Simulation summary

compound & system & functional & remark & dissociation energy at 0 K [eV] \\
\hline
dissociation of gas-phase (COF)$_2$⁺ into CFCFO⁺ and O & parent molecule: oxalyl fluoride & ωB97M-V//ωB97X-D3(BJ) & not checked against measurements & 6.04 \\
gas-phase dissociation MgH2⁺ (in loosely held pieces) → MgH + H⁺ & - & ωB97M-V//ωB97X-D3(BJ) & not checked against measurements & 9.05 \\
gas-phase dissociation SnMe3Ph⁻ → SnMe2Ph⁻ + CH3 & - & ωB97M-V//ωB97X-D3(BJ) & not checked against measurements; the ion is at best metastable & 0.54 \\
gas-phase dissociation WEtCl5⁺ (rearranged) → WEtCl4⁺ + Cl & - & ωB97M-V//ωB97X-D3(BJ) & not checked against measurements & 2.87 \\
gas-phase dissociation GeCl2(OtBu)⁻ → GeCl2 + OtBu⁻ & - & ωB97M-V//ωB97X-D3(BJ) & not checked against measurements & 3.40 \\
the gas-phase dissociation TiCpMe⁻ → TiMe⁻ + Cp & - & ωB97M-V//ωB97X-D3(BJ) & not checked against measurements; a ground state's spin is unsure; more diffuse functions might bind the anion more & 3.72 \\
removal of a neutral CF$_3$ fragment from SnH(CF$_3$)⁺ in vacuum to leave SnH⁺ & - & ωB97M-V//ωB97X-D3(BJ) & not checked against measurements & 0.69 \\
gas-phase dissociation SiMe(OH)2⁻ → SiMe(OH)⁻ + OH & - & ωB97M-V//ωB97X-D3(BJ) & not checked against measurements & 4.98 \\
gas-phase dissociation SbMe2(SMe)⁺ → SbMe(SMe)⁺ + CH3 & - & ωB97M-V//ωB97X-D3(BJ) & not checked against measurements & 1.54 \\
the gas-phase dissociation MgH(NMe2)⁺ → Mg(NMe2)⁺ + H & - & ωB97M-V//ωB97X-D3(BJ) & not checked against measurements; a ground state's spin is unsure & 2.66 \\
dissociation of gas-phase GaFCl$_2$⁺ into GaCl$_2$⁺ and F & - & ωB97M-V//ωB97X-D3(BJ) & not checked against measurements & 1.56 \\
gas-phase dissociation ZrF2(NMe2)⁻ → ZrF2 + NMe2⁻ & - & ωB97M-V//ωB97X-D3(BJ) & not checked against measurements; a ground state's spin is unsure & 4.22 \\
gas-phase dissociation TaMeCl4⁻ → TaMeCl3⁻ + Cl & - & ωB97M-V//ωB97X-D3(BJ) & not checked against measurements; a ground state's spin is unsure & 4.62 \\
reaction NiF⁺(g) → Ni⁺(g) + F(g) & - & ωB97M-V//ωB97X-D3(BJ) & not checked against measurements & 2.77 \\
gas-phase dissociation SiCl3(NEtMe)⁺ → SiCl3⁺ + NEtMe & - & ωB97M-V//ωB97X-D3(BJ) & not checked against measurements & 3.50 \\
dissociation of gas-phase RhBr(CO)$_2$⁺ into Rh(CO)$_2$⁺ and Br & - & ωB97M-V//ωB97X-D3(BJ) & not checked against measurements; a ground state's spin is unsure & 1.71 \\
bond cleavage in isolated GeH(OH)$_2$⁻ giving GeH(OH) + OH⁻ & - & ωB97M-V//ωB97X-D3(BJ) & not checked against measurements & 2.92 \\
the gas-phase dissociation AlCl(OtBu)⁺ (rearranged) → AlCl + OtBu⁺ (rearranged) & - & ωB97M-V//ωB97X-D3(BJ) & not checked against measurements; unsure, as CCSD(T) disagrees & 1.69 \\
the gas-phase dissociation CH3CF=CH2⁺ → CH2=CF⁺ + CH3 & parent molecule: 2-fluoropropene & ωB97M-V//ωB97X-D3(BJ) & not checked against measurements & 3.83 \\
gas-phase dissociation GeMe2Br⁺ → GeMeBr⁺ + CH3 & - & ωB97M-V//ωB97X-D3(BJ) & not checked against measurements & 3.49 \\
gas-phase dissociation BF3(SMe2)⁻ (in loosely held pieces) → BF3⁻ + Me2S & - & ωB97M-V//ωB97X-D3(BJ) & not checked against measurements & 1.32 \\
the gas-phase dissociation GeCl2(NEt2)⁺ → GeCl2⁺ + NEt2 & - & ωB97M-V//ωB97X-D3(BJ) & not checked against measurements; the ion is at best metastable & 4.04 \\
anion dissociation (CoI(CO)$_3$⁻ → Co(CO)$_3$ + I⁻, gas phase) & - & ωB97M-V//ωB97X-D3(BJ) & not checked against measurements & 1.45 \\
the gas-phase dissociation ZrCl2(OiPr)⁻ → ZrCl2 + OiPr⁻ & - & ωB97M-V//ωB97X-D3(BJ) & not checked against measurements & 4.56 \\